Simulation summary

At the GFN1-xTB (tight binding) level, B₂NP in Pmm2, no. 25 shows an electron effective mass of 0.55 m_e.
According to DFT-PBEsol, SnSi₃O₈ in Cmmm, no. 65 (+1.2% uniaxial deformation along [100]) has a volume of 9.0 Å³/atom.
At the PET-OMAD-S (machine-learned potential) level, TaTi3Si4 in Pmmm shows a lowest optical phonon at the zone centre (negative if imaginary) of -43.30 cm⁻¹.
At the DFT-PBE level, beta-lithium phosphate in Pmn2₁, no. 31 shows a hole mass (harmonic mean over directions) of 3.285 m_e.
According to PBE+D3(BJ), MoSSe in P-6m2, no. 187 (P-6m2 site ordering, fraction of unlike pairs = 35%) has a volume of 18.4 Å³/atom.
According to MACE-MPA-0 (machine-learned potential), CsKFe4As4 in Cmmm (-1.5% uniaxial strain along [100]) has a volume of 20.9 Å³/atom.
According to DFT-r2SCAN, a sheet of Hf3ZrSe8 (+1.5% uniaxial strain along a shortest lattice vector) has an electron effective mass of 0.37 m_e.
At the DFT-HSE06 level, an atomically thin sheet of H₂MnO₂ (biaxial strain ε∥ = -1%) shows a magnetic moment of 1.00 μB/atom.